Calculated properties

According to HSE06 on r²SCAN+rVV10 geometries, a free-standing HfO2 slab (parent phase: tetragonal P42/nmc, orientation: (110), cation layers: 6) (Miller indices referred to a 3.6 × 3.6 × 5.2 Å cell, 1 HF adsorbed per 26 Å² surface cell on each side) (remark: this method missed its lab check; it may have no barrier to the lower form; sensitive to the arrangement of H; only metastable; the k-mesh can miss a band edge) has an ionisation energy (from the bulk band edge, mean of both faces) of 8.96 eV.
According to r²SCAN+rVV10, a freestanding (100)-oriented ZrO2 thin film 6 cation layers thick, cut from the ferroelectric orthorhombic Pca2_1 phase (1 by 2 cell, nothing adsorbed on either side, c is the polar direction) (remark: not checked against measurements; the k-mesh can miss a band edge) has an ionisation energy (mean of both faces) of 7.57 eV, an electron affinity (mean of both faces) of 3.57 eV and a theoretical band gap (counting any surface states) of 4.01 eV.